Calculated properties

[r2SCAN+D4] MgZn2S2Te (Imm2), (100) face, thickness t = 10.0 Å: ionization potential (IP) = 5.40 eV
[r2SCAN meta-GGA] In3Al2P4As (C2), (100) surface, 18.2 Å film: ionization potential (IP) = 4.74 eV
[HSE06 hybrid DFT] Ga3Al2As2Sb3 (I-4m2), (100) face, thickness t = 4.2 Å (remark: doubtful: the cells may differ in a second way, such as a distortion that only some of them made, so their differences needn't come from the stated change): ionization potential (IP) = 5.32 eV
[BLYP] CaCu4P2 (P42/mnm), (001) surface, 3.7 Å film: ionization potential (IP) = 3.56 eV